compound  symmetry  case  functional  remark  result
CNNbTa  P3m1  under uniaxial strain of +2.4% in the [0001] direction  PET-OMat-S (machine-learned potential)  -  V/N 11 Å^3/atom
Mn3Zn  I4/mmm  -  DFT (PBE)  -  electronic DOS in a window of about ±0.2 eV centered on the Fermi energy 0.894 states/eV per atom; average electron speed at the Fermi level 3.021 10⁵ m/s; spin polarization around the Fermi energy -35.77 %; largest local magnetic moment (spin contribution) 2.421 Bohr magnetons
W2SSe3  P3m1  -1.5% uniaxial strain along [1-100]  PBE+D3(BJ)  doubtful  me* 0.45 m_0
W2C  Pbcn  +1.6% uniaxial strain along [001]  DFT (PBE)  -  electronic DOS in a window of about ±0.4 eV centered on the Fermi energy 0.473 states/eV per atom